DFT results

revTPSS run on Rb2AuCuTe2 (010) surface in #12, 8.1 Å film (remark: doubtful: the gap is so narrow that the bands may be crossed or inverted) finished: calculated E_g (direct) = 0.054 eV